{"formula": "KNaTeBr6", "sg": "P312", "xc": "MS2", "computed smallest direct gap [eV]": 2.767}
{"formula": "YNiSb", "sg": "F-43m", "xc": "hybrid DFT (HSE06)", "computed smallest direct gap [eV]": 1.636}
{"formula": "Na2CdSnS4", "sg": "I-4", "case": "+3.38% shear strain between [110] and [001]", "xc": "hybrid DFT (HSE06)", "computed smallest direct gap [eV]": 2.990}
{"formula": "trigonal Mg₂Al₂S₃Te₂", "sg": "P3̄m1", "case": "at 3 GPa", "xc": "TASK", "computed smallest direct gap [eV]": 4.200}